{"compound": "B3 zinc(II) oxide", "method": "DFT (LDA)", "calculated smallest direct gap [eV]": 0.636, "measured": "band gap 3.27 eV (zinc blende)"}
{"compound": "Ga3InS2Se2", "space_group": "P3m1, trigonal", "system": "neutral Ga vacancy (V_Ga) (next to 1 Ga and 3 Se), simulation box of 32 atoms", "method": "PBE+D3(BJ)", "mean outward shift of the defect site's first shell of neighbours [Å]": 0.203, "largest shift of a host atom [Å]": 1.264}